Simulation summary

## Si(100)-(2×1) passivated with one Cl per dimer atom (two per dimer), etch step (*Si)2(*SiCl)Si• + C2F6(g) → (*Si)2(*SiCl)SiF + CF3(CF2)(g) (the dangling bond taking F from C2F6), 1.18 nm² cell
transition-state theory on HSE06-D3(BJ)//r2SCAN+rVV10 with a ωB97M-V cluster correction results
remark: r2SCAN+rVV10 missed its lab check on barriers; semilocal DFT tends to lower or remove radicals' barriers
log10 of the rate per empty site in s⁻¹ for gas-phase reactant at 1 Torr crossing the barrier at 25 °C: -18.3
log10 of the rate per empty site in s⁻¹ for gas-phase reactant at 1 Torr crossing the barrier at 250 °C: -9.4
log10 of the rate per empty site in s⁻¹ for gas-phase reactant at 1 Torr crossing the barrier at 600 °C: -4.4
lg(k/s⁻¹) at 25 °C, reactant already adsorbed: -9.6
lg(k/s⁻¹) at 250 °C, reactant already adsorbed: 0.1